## lanthanum manganese iridium arsenide La2MnIr4As3 [P-4m2]
SevenNet-l3i5 (machine-learned potential) results
remark: not the ground state
formation energy: -0.73 eV/atom

## TiTaRh5Pt [Pmm2]
BLYP results
formation energy: -0.67 eV/atom

## ordered LuW0.5Mo0.5 [P4mm]
r2SCAN meta-GGA results
formation energy: 0.16 eV/atom

## Al2B2N3As [P3m1]
PET-OMAD-S (machine-learned potential) results
remark: doubtful: it includes the strain energy of another functional's geometry
formation energy: -0.34 eV/atom

## MnSn6 intermetallic [Cmcm]
optB86b-vdW results
remark: doubtful: it includes the strain energy of another functional's geometry
formation energy: 0.10 eV/atom

## La4Pd3Rh [P-1], P1 order with 50% unlike pairs
mBEEF results
remark: doubtful: it includes the strain energy of another functional's geometry
formation energy: -0.91 eV/atom

## MgAu2SnS4 [I-42m]
WC results
formation energy: -0.38 eV/atom

## Ni8AuCuSn2 intermetallic [P3m1]
HSE06 hybrid DFT results
formation energy: -0.01 eV/atom

## Mn3Co2IrSi6 [C2/m]
AM05 results
remark: doubtful: it includes the strain energy of another functional's geometry
formation energy: -0.62 eV/atom

## IrSn intermetallic [P21/c]
r2SCAN meta-GGA results
formation energy: -0.06 eV/atom

## Ir3Co4Ru intermetallic [Cm]
HSE06 hybrid DFT results
remark: doubtful: it includes the strain energy of another functional's geometry
formation energy: 0.10 eV/atom

## La2RuGa10 intermetallic [I4/mmm]
r2SCAN meta-GGA results
formation energy: -0.53 eV/atom

## C10H10AuN2S8 [P-1]
r2SCAN meta-GGA results
remark: doubtful: it includes the strain energy of another functional's geometry
formation energy: -0.01 eV/atom

## FeCo4Pd intermetallic [P3m1]
r2SCAN meta-GGA results
formation energy: 0.05 eV/atom

## Zn2SnPbAs4 [Ama2]
r2SCAN meta-GGA results
formation energy: -0.18 eV/atom

## K2Hf2O5 [C2/m]
DFT-LDA results
remark: doubtful: it includes the strain energy of another functional's geometry
formation energy: -3.10 eV/atom

## MgFe2B2 [I4/mmm]
TM results
remark: not the ground state
formation energy: -0.18 eV/atom

## HfTaNb2Ni4Si8 [I4mm], spins ferromagnetic
GGA-PBEsol results
formation energy: -0.65 eV/atom

## high quartz (SiO2)
SCAN+rVV10 results
formation energy: -3.10 eV/atom
experiment: SiO2 (alpha quartz, P3121): formation enthalpy = -910.7 kJ/mol (single crystal, 298.15 K)

## AlBAs2 [R3m]
BEEF-vdW results
formation energy: -0.03 eV/atom

## PbCdSn2S4 [I4/mmm]
SevenNet-0 (machine-learned potential) results
formation energy: -0.46 eV/atom

## hexagonal Ni2In [P63/mmc]
r2SCAN meta-GGA results
formation energy: -0.02 eV/atom

## tantalum antimonide Ta5Sb [P2/m]
MS-B86bl results
formation energy: -0.06 eV/atom

## Mn5Ni [P-62m]
r2SCAN+rVV10 results
formation energy: 0.39 eV/atom